Calculated properties

AuCuHgSe$_4$Si (I$\bar{4}$, No. 82); PET-OMat-S (machine-learned potential) (remark: doubtful: the cell and its end members may not have kept one structure); enthalpy of mixing ΔH$_{mix}$ from the I$\bar{4}$2m end members Cu$_2$HgSiSe$_4$ and Au$_2$HgSiSe$_4$: 1.433 meV/atom